Computed values

crystal & case & method & remark & result \\
\hline
the reaction CpH* → (Cp)* + H* on N-terminated ε-TaN(10-11) & - & harmonic transition-state theory on optB88-vdW//rev-vdW-DF2 & the same calculation in rev-vdW-DF2 missed its lab check on barriers & decadic logarithm of the forward rate coefficient in s⁻¹ at 200 °C 0.9; decadic logarithm of the forward rate coefficient in s⁻¹ at 300 °C 3.2; decadic logarithm of the forward rate coefficient in s⁻¹ at 400 °C 4.8; log10(k$_{rev}$/s⁻¹) at 300 °C, per site at unit coverages -3.4; log10 of the reactive sticking coefficient at 300 °C 0.0 \\
pristine (111) face of Cu$_2$O & ordered monolayer of the amine C12H27N (R-NH2 → RNH2*, R = dodecyl), 3.23 molecules per nm², 1 per cell & rev-vdW-DF2 & this kind of calculation missed its lab check; such changes were mostly too negative; a non-stoichiometric surface may be more stable; includes a rearrangement of the surface & vacuum level shift ΔE$_{vac}$ on coating, excluding band bending -2.45 eV \\
Si(100)-(2×1) slab with one OH at the same end of every dimer in a row and one H at the opposite end & surface Si atom (bonded to H and 2 Si, and to C of the adsorbate; 1.4 Å below the adsorbate-free surface's top heavy atom) beside reacted EtCOOH (inserted into a surface Si-Si bond), coverage 0.85 per nm² & r2SCAN ΔSCF on r2SCAN+rVV10 geometries & other products may be lower & silicon 2p3/2 ionisation energy referred to the adsorbate-free surface's vacuum level after calibration against a single measured line 104.06 eV; E$_B$(Si 2p3/2) − E$_B$(substrate Si 2p3/2) 0.49 eV; initial-state contribution to the substrate-referenced silicon 2p3/2 binding-energy shift 0.06 eV; screening component of the substrate-referenced silicon 2p3/2 binding-energy shift 0.43 eV \\
low-density a-InGaZnO$_4$ (ρ = 5.24 g/cm³) & O atom (bonded to 1 Ga and 3 Zn; 3.20 Å from the defect) at an O vacancy (charge 0; the missing O was bonded to 1 Ga and 2 Zn; nearest metals Zn at 1.4 Å, Zn at 1.6 Å, Ga at 1.6 Å, Zn at 3.5 Å and Ga at 3.6 Å) & r2SCAN meta-GGA & not checked against measurements; a learned potential made the glass; with the core hole its sign may differ & initial-state O 1s binding energy relative to the average for oxygen in the defect-free film 0.26 eV; O 1s binding energy shift without final-state effects, relative to the same atom in the absence of the defect -0.01 eV \\
Si0.5Ge0.5(100)-(2×1), with one Cl on each dimer atom & etch step (*Ge)2GeCl2 → the surface without it + GeCl2(g) (GeCl2 leaving; once the site has reacted with 1 Cl2), at a site where one Ge atom starts bonded to Cl at 2.14, Cl at 2.25, Ge at 2.43, Ge at 2.53 Å, 1.22 nm² cell & rev-vdW-DF2//r2SCAN+rVV10 & r2SCAN+rVV10 missed its lab check on desorption; includes the strain of a crowded layer; one random arrangement of the alloy & overall reaction energy to the desorbed products 0.24 eV; energy of the desorbed gaseous product relative to its adsorbed state 0.29 eV \\
amorphous indium gallium zinc oxide with an atomic ratio of In:Ga:Zn = 1:1:4 & O atom (bonded to 2 In and 2 Zn; 2.93 Å from the defect) at interstitial H (charge -1; as H on metal; nearest metals Zn at 1.7 Å, In at 1.9 Å, Zn at 2.5 Å, In at 2.9 Å and Zn at 3.2 Å) & r2SCAN meta-GGA & such values missed their lab check; a learned potential made the glass; usually not the lowest form at this charge; the sign means little, as η is near 1 & ¹⁷O quadrupole coupling constant (C_Q) 3.39 MHz; EFG tensor asymmetry 0.91 \\
clean GaN(10-10) & reaction AlCl3(g) → AlCl2* + Cl* (dissociative adsorption; AlCl2 goes to the Ga atom and Cl to the N atom) at two bonded surface atoms (bare Ga and bare N), 1.32 nm² cell & HSE06-D3(BJ)//r2SCAN+rVV10 & not checked against measurements & adsorption energy of the reactant before it reacts (negative values mean binding) -3.70 eV; energy change on going from the separated reactants to the product 0.43 eV; energy of the product at the best site found, relative to the separated reactants -3.86 eV \\
gas-phase DEA pathway from SiH(CF$_3$) to the fragment anion CF$_3$⁻ and its neutral counterpart SiH & - & PBE0-D3(BJ)//ωB97X-D3(BJ) & not checked against measurements & 0 K thermochemical threshold energy 1.35 eV \\
aqueous reaction H2O + Si(OH)3(OSiF(OSi(OH)3)2) → Si(OH)4 + Si(OH)3(OSiF(OH)(OSi(OH)3)) & undissociated molecules at 1 mol/L in pure water, no explicit solvent & DLPNO-CCSD(T)/CBS//B3LYP-D4 plus ωB97M-V/SMD solvation & checked against only a few measurements & Gibbs free energy change for the reaction at 25 °C 10.1 kJ/mol \\
gas-phase reaction Si(CH3)3(OH) → C2H6 + Si(CH3)(OH) & - & r2SCAN-D4//PBE0-D3(BJ) & not checked against measurements & Δ$_r$H(298 K) 247.8 kJ/mol \\
insertion channel of the gas-phase SiH$_2$ + MoO$_2$F$_2$ reaction leading to MoO$_2$(SiH$_2$F)F & - & CCSD(T)//ωB97X-D3(BJ) & the same calculation in ωB97M-V missed its lab check on transition metals' reaction enthalpies; a species has a lower, rearranged form & Δ$_r$H(298 K) -237.0 kJ/mol \\
dissociation of adsorbed SiHF into adsorbed SiF and H on Ir(111) & - & r2SCAN+rVV10//rev-vdW-DF2 & not checked against measurements & ΔE$_{rxn}$ (species adsorbed separately) -1.02 eV \\
AlI* → Al* + I* on RhAl(110) (Al/Rh termination) & - & rev-vdW-DF2 & - & r(Al···I) of the scissile bond in the transition structure 2.74 angstrom; ν‡ (magnitude of the imaginary frequency, fixed slab) 35 cm⁻¹; net adsorbate charge at the transition state from Bader analysis 0.71 e; ZPVE correction to the forward barrier height -0.01 eV \\
electron-induced ionization and fragmentation of an isolated RuH$_2$(CO)$_4$ molecule into a rearranged RuH$_2$(CO)$_3$⁺ ion and a neutral CO fragment (2 outgoing electrons) & - & PBE0-D3(BJ)//ωB97X-D3(BJ) & not checked against measurements & 0 K thermochemical threshold energy 9.49 eV \\
reaction Ti(N(CH3)2)2N* → Ti(N(CH3)2)2* + N* on N/Ti-terminated TiN(100) & - & RPBE//rev-vdW-DF2 & the program warned about an electronic state & barrier height from the adsorbed reactant to the transition state 3.17 eV \\
dissociative electron attachment to gas-phase AlCl3(PH3) giving AlCl2(PH3)⁻ (a weakly bound complex of fragments) + Cl & - & ωB97M-V//ωB97X-D3(BJ) & not checked against measurements & 0 K thermochemical threshold energy 3.16 eV \\
cyclo[C(C(CH)(CH$_2$))CCHC(CH$_2$)CHCH](ads) → cyclo[C(C(C)(CH$_2$))CCHC(CH$_2$)CHCH](ads) + H(ads) on Ru(10$\bar{1}$5) & - & RPBE//rev-vdW-DF2 & - & barrier height from the adsorbed reactant to the transition state 0.98 eV \\
Zn/Hf co-substituted wurtzite AlN with cation-site fractions of 8.33% Zn and 8.33% Hf & (0001) film at -1% biaxial strain, one quasi-random Al40Zn4Hf4N48 cell & DFT (PBEsol) & not checked against measurements & cell parameter a 3.137 angstrom; lattice constant c 5.049 angstrom \\
reaction SiOC(CH3)(CHC(CH3)(O))* → acac* + Si* on Ni/Si-terminated NiSi(010) (axes b < a < c) & acac: acetylacetonate & rev-vdW-DF2 & - & r(O···Si) of the scissile bond in the transition structure 2.52 angstrom; ν‡ (magnitude of the imaginary frequency, fixed slab) 70 cm⁻¹; net adsorbate charge at the transition state from Bader analysis -1.36 e; ZPVE correction to the forward barrier height -0.04 eV \\
a-In-Zn-O (cation ratio In:Zn = 1:1) & In atom (bonded to 6 O; 2.76 Å from the defect) at interstitial H (charge -1; as H on metal; nearest metals Zn at 1.7 Å, In at 1.8 Å, Zn at 2.5 Å, In at 2.8 Å and Zn at 3.3 Å) & HSE06 on r2SCAN geometries & such values missed their lab check, which had only other elements; a learned potential made the glass; usually not the lowest form at this charge & ¹¹⁵In nuclear quadrupole coupling constant (C_Q) 168 MHz \\
MoS$_2$ (monolayer) & one impact of a neutral 5 eV H atom, incident along the normal, on a line that passes 1.44 Å from S at the top and 1.89 Å from S at the top, slab at 0 K, depths below the host's highest atom, negative above it & r2SCAN molecular dynamics & one trajectory, not a mean & potential energy change ΔV at 12.7 fs along the trajectory 0.43 eV; potential energy change ΔV at 16.8 fs along the trajectory 0.15 eV; potential energy change ΔV at 21.1 fs along the trajectory 0.07 eV; potential energy change ΔV at 27.1 fs along the trajectory 0.00 eV; potential energy change ΔV at 31.2 fs along the trajectory 0.07 eV; potential energy change ΔV at 73.4 fs along the trajectory 0.09 eV \\
gas-phase dissociative ionization e⁻ + InMe(NMe3) → InMe⁺ + NMe3 + 2 e⁻ & - & r2SCAN-D4//ωB97X-D3(BJ) & not checked against measurements & 0 K thermochemical threshold energy 7.77 eV \\
single Ta atom on a freestanding hexagonal-phase SiO$_2$ bilayer, pristine & - & r2SCAN+rVV10 & not checked against measurements; a lower path may be missing; a trap on the path costs more to leave; assumes that the spin changes freely & cross-layer diffusion barrier starting at the landing site 0.72 eV \\
bare Cu(100) & ordered monolayer of the amine C4H11N (R-NH2 → RNH2*, R = butyl), 3.94 molecules per nm², 1 per cell & rev-vdW-DF2 & not checked against measurements & ΔE$_{rxn}$ per molecule (vs uncoated surface + gas, negative if favourable) -0.96 eV; area-normalised energy of reaction between the uncoated substrate and the vapour (negative when exothermic) -3.8 eV/nm²; WF of the uncoated surface 4.81 eV \\